* isolated neutral N–Hg diatomic system, lowest electronic state found, relative to the separate atoms: scalar-relativistic PBE0 (remark: not checked against measurements) interatomic potential energy U(r) at r = 0.5 Å 882.4 eV, interatomic potential energy U(r) at r = 0.6 Å 488.9 eV, interatomic potential energy U(r) at r = 0.7 Å 278.9 eV, interatomic potential energy U(r) at r = 0.8 Å 164.7 eV, interatomic potential energy U(r) at r = 0.9 Å 100.1 eV, interatomic potential energy U(r) at r = 1 Å 61.86 eV
* 3C-SiC, N–vacancy defect pair (N(C)–Vac(C)), 3C polytype, charge 0, spin 1/2, about Cs symmetry, nucleus: Si with 2 C at 2.01 to 2.02 Å and 3 Si at 2.37 to 2.64 Å, 2.63 Å from the atom with the most spin: PBEsol on HSE06 geometries net spin within the atom's Voronoi cell 0.102 electrons
* gas-phase dissociative ionization e⁻ + BMe2(SiCl3) → BMe2 + SiCl3⁺ + 2 e⁻: ωB97M-V//ωB97X-D3(BJ) (remark: not checked against measurements) thermochemical threshold Eth(0 K) 11.66 eV
* amorphous 2:1:2 indium-gallium-zinc oxide, O atom (bonded to 2 In and 2 Ga; 2.43 Å from the defect) at an O vacancy (charge 0; the missing O was bonded to 1 In and 2 Ga; nearest metals Ga at 1.2 Å, In at 1.9 Å, Ga at 2.1 Å, Ga at 3.3 Å and Zn at 3.4 Å): HSE06 on r²SCAN geometries (remark: such values missed their lab check; a learned potential made the glass; it may ionize in a larger cell) ¹⁷O QCC (C_Q) -3.56 MHz
* a shorted capacitor of polar (Pca21) ZrO2 (001) between NiAl(110) electrodes, 8 cation planes thick, CsCl-type NiAl strained to fit the film, abrupt single-domain model, polarization counted from cubic fluorite: RPBE on r²SCAN+rVV10 geometries (remark: the same calculation in r2SCAN+rVV10 missed its lab check; the electrode is strained by up to 7.8%; an electrode reconstructed; includes any change in the interface's bonding) change in electron Schottky barrier height on polarization reversal (P away from minus toward the electrode) 0.35 eV
* amorphous SiO2 with one OH group to six Si (modelled as Si36O75H6), one Xe atom, at one cell's bottleneck, in a ring of 10 Si and 10 O atoms, centred 1.85 Å from the nearest atom of the undisturbed glass, closest contact Xe to H 2.86 Å: r²SCAN+rVV10 (remark: the glass is a bond-switching model) jump length across the barrier 5.7 Å, maximum host-atom displacement between the endpoints of the migration step 1.3 Å, single-hop migration barrier from the shallower site (coarser settings) 1.18 eV, Em of that single hop from its lower-energy site (coarser settings) 2.27 eV
* bare Rh(111), Co atom (bonded to 7 C, and to Rh of the surface) of intact adsorbed CoCp(CO)2, coverage 1.01 per nm²: r²SCAN ΔSCF on r²SCAN+rVV10 geometries (remark: its lab check passed, but had no case like this; its calibration, in a metal, may not carry over; at best metastable, as a reacted form is lower; less sure for a transition metal in a compound) binding energy Eb of the cobalt 2p3/2 level with respect to the Fermi energy after calibration to one experimental line 778.73 eV
* CH3NH2 on the (0001) surface of ruthenium: rev-vdW-DF2 (remark: this method missed its lab check on binding energies) harmonic Gibbs free energy of adsorption at 10 Pa and 200 °C -0.12 eV, harmonic Gibbs free energy of adsorption at 10 Pa and 300 °C 0.12 eV, harmonic Gibbs free energy of adsorption at 10 Pa and 400 °C 0.36 eV